First-principles data

HSE06 ΔSCF on r2SCAN+rVV10 geometries predicts that a surface Al atom (bonded to 5 O, and to O of the adsorbate; 1.9 Å below the adsorbate-free surface's top heavy atom) beside intact adsorbed EtCOOH on amorphous Al2O3 with 7.2 OH per nm² (coverage 0.90 per nm²) (remark: one small patch, and a learned potential made the glass; the surface is metastable, as it has a lower form) has an Al 2p3/2 BE shift from the substrate signal of 0.70 eV.